Computed values

Q: What does r2SCAN+rVV10 give for Zr2SbSe2 (R-3m)?
A: The Drude plasma frequency is 2.80 eV, the RMS Fermi velocity is 3.82 ×10⁵ m/s, the bulk resistivity × electron mean free path is 25.2 ×10⁻¹⁶ Ω m², the minimum plasma energy ħω_p is 0.95 eV, the Drude plasma energy (maximum over directions) is 3.36 eV and the electrical resistivity times electron mean free path (ρ·λ) for transport along the best axis is 17.6 ×10⁻¹⁶ Ω m².

Task: estimate the r2SCAN result for IrK2H2F8 (P21/c).
Answer: mean Ir spin moment together with the spin it induces in its surroundings 1 μ_B